Computed values

DFT (r2SCAN) run on ordered Mg0.5Hg0.5Se (C2/m, No. 12) finished: mean distance from the Hg site to its 6 nearest neighbours = 2.863 Å
DFT (r2SCAN) run on HgSSeZn (P2/m, No. 10) finished: mean distance from the Hg site to its 6 nearest neighbours = 2.720 Å
DFT (r2SCAN) run on Hg3Se2Sn2Te3 (C2/m, No. 12) finished: mean distance from the Hg site to its 6 nearest neighbours = 3.024 Å
DFT (r2SCAN) run on HgSSnTe (P2/m, No. 10) finished: mean distance from the Hg site to its 6 nearest neighbours = 2.973 Å
DFT (r2SCAN) run on Pb2Hg2STe3 (C2/m) finished: mean distance from the Hg site to its 6 nearest neighbours = 3.120 Å
DFT (PBEsol) run on Hg2S3Sn2Te (Cm, No. 8) finished: mean distance from the Hg site to its 6 nearest neighbours = 2.911 Å
hybrid DFT (HSE06) run on CdHgMg4S6 (P2/m, No. 10) finished: mean distance from the Hg site to its 6 nearest neighbours = 2.729 Å